amorphous InGaZnO<sub>4</sub>, O atom (bonded to 2 In, 1 Ga and 1 Zn; to 1 In, 1 Ga and 2 Zn without the defect; 2.81 Å from the defect) at interstitial H (charge -1; as H on metal; nearest metals In at 1.9 Å, In at 1.9 Å, Ga at 2.8 Å, Ga at 2.8 Å and Zn at 3.2 Å) | LAK on r²SCAN geometries (remark: such values missed their lab check; a learned potential made the glass; usually not the lowest form at this charge; includes a lasting rearrangement of the glass; the sign means little, as η is near 1) | nuclear quadrupole coupling constant C_Q of ¹⁷O: -1.47 MHz
α-cristobalite SiO<sub>2</sub>(101) surface with a single-silanol density of 4.9 nm⁻², reaction O-H* + SiH(NMe2)3 → O-SiH(NMe2)2* + HNMe2 (first ligand exchange), 1.63 nm² slab cell | ωB97M-V//r²SCAN+rVV10 (remark: not checked against measurements) | E<sub>ads</sub> before reaction (negative = bound): -0.97 eV | energy change on going from the separated reactants to the separated products: -1.16 eV | reaction energy ΔE, separated reactants → separated products, at the most favorable site found: -1.18 eV | reaction energy to the adsorbed product state, referenced to the separated reactants, before desorption: -1.52 eV | energy of desorption of the gaseous product: 0.36 eV
OH-terminated m-HfO<sub>2</sub>(-111) (terminal OH: 2.3 nm⁻², bridging OH: 2.3 nm⁻²), O atom (bonded to C, and to Hf of the surface; O-C 1.28 Å, O-surface Hf 2.22 Å) of intact adsorbed Mo(CO)6, coverage 0.76 × 10¹⁴ cm⁻² | r²SCAN ΔSCF on r²SCAN+rVV10 geometries (remark: not checked against measurements; a bond of the surface opens) | core-level O 1s binding-energy shift (relative to O bonded to C in gaseous hexacarbonylmolybdenum): -3.29 eV | initial-state part of the O 1s shift (relative to O bonded to C in gaseous hexacarbonylmolybdenum): -2.14 eV | final-state (screening) part of the O 1s shift (relative to O bonded to C in gaseous hexacarbonylmolybdenum): -1.15 eV